Computed values

Ru(0001) (clean surface), reaction [C2H5S]* + Ru(tmm)(CO)3 → [C2H5S]Ru(tmm)(CO)2* + CO (Ru(tmm)(CO)3 = tricarbonyl(trimethylenemethane)ruthenium) at a full inhibitor layer of diethyl disulfide (bound by Et2S2 → 2 C2H5S*; 2.5 per nm²), 10 Pa gas pressure, 1.57 nm² cell
functional: transition-state theory on r2SCAN+rVV10
remark: not checked against measurements; from a constrained structure, not a true saddle; with estimated vibrations
log10(ν / s⁻¹) of the reaction out of the adsorbed state at 250 °C: 12.5
log10 k_fwd (k_fwd in s⁻¹, adsorbed reactant) at 250 °C: -17.9

amine-functionalized monoclinic HfO₂(001) bearing 3.8 bridging NH₂ and 3.8 bridging OH groups per square nanometer, reaction O-H* + Ru(tmm)(CO)3 → O-Ru(CO)3(tmm·H)* (Ru(tmm)(CO)3 = tricarbonyl(trimethylenemethane)ruthenium), 10 Pa gas pressure, 1.06 nm² cell
functional: transition-state theory on r2SCAN+rVV10
remark: this method missed its lab check on sticking probabilities; a lower path may exist; a lower, reacted state exists; crowded by its periodic images; the slab has a lower form; with estimated vibrations
log10(ν / s⁻¹) of the reaction out of the adsorbed state at 250 °C: 13.6
log10 k_fwd (k_fwd in s⁻¹, adsorbed reactant) at 250 °C: -10.3

bare W(110), reaction HfCl4 → HfCl3* + Cl* at a full inhibitor layer of phenylphosphonic acid (bound by PhPO3H2 → PC6H6O3* + ½ H2; 2.0 per nm²), 1.48 nm² cell, gas at 10 Pa
functional: transition-state theory on r2SCAN+rVV10
remark: not checked against measurements; with estimated vibrations
log10(ν / s⁻¹) of the reaction out of the adsorbed state at 250 °C: 13.1
log10 k_fwd (k_fwd in s⁻¹, adsorbed reactant) at 250 °C: 6.3

bare TiN(100) surface, reaction Ru(cymene)(chd) → Ru(cymene)* + chd* (Ru(cymene)(chd) = (1,3-cyclohexadiene)(p-cymene)ruthenium) at a full inhibitor layer of acetylacetone (enol) (bound by Hacac → C5H7O2* + ½ H2; 3.4 per nm²), 10 Pa gas pressure, 1.78 nm² cell
functional: transition-state theory on r2SCAN+rVV10
remark: not checked against measurements; a surface atom is drawn up, over an unknown barrier; from a constrained structure, not a true saddle; its electronic state is in doubt; with estimated vibrations
log10(ν / s⁻¹) of the reaction out of the adsorbed state at 250 °C: 12.6
log10 k_fwd (k_fwd in s⁻¹, adsorbed reactant) at 250 °C: -55.1